With DFT-HSE06, we obtain for HfSn₃S₆Se₂ (space group C2) (constrained to the TiSn₃S₆Se₂ lattice) a calculated band-gap energy of 0.88 eV.